According to PBE0-D3(BJ)/SMD//B3LYP-D4 with no outer waters, the reaction [Pb(H2O)6]²⁺ + NO3⁻ ⇌ [Pb(NO3)(H2O)4]⁺ + 2 H2O in aqueous solution (ligand, in any protonation state: nitrate) (remark: the same calculation in ωB97M-V/SMD missed its lab check; the method's mean absolute error on like measurements is 8.8 log units) has a log10 of the association constant at 25 °C of 1.3.